rev-vdW-DF2 gives Ru_4 on OH-covered monoclinic HfO₂(1̄11) (terminal OH: 2.3 nm⁻², bridging OH: 2.3 nm⁻²) (putative global minimum, unreacted with the surface) (remark: the same calculation in r2SCAN+rVV10 missed its lab check; rests on an intact structure that is metastable against reacting with the surface) an energy per atom relative to the bulk metal of 2.93 eV, an E_b = (E_slab + n E_atom − E_cluster/slab)/n of 4.23 eV and an energy to split into supported clusters of 2 and 2 atoms of 2.98 eV. PBEsol gives a 3-atom tantalum cluster on the bare (0001) face of β-Si₃N₄ (putative global minimum, unreacted with the surface) (remark: the same calculation in r2SCAN+rVV10 missed its lab check; rests on an intact structure that is metastable against reacting with the surface; the surface is metastable, as it has a lower form) an energy per atom relative to the bulk metal of 0.71 eV and an E_b = (E_slab + n E_atom − E_cluster/slab)/n of 8.22 eV.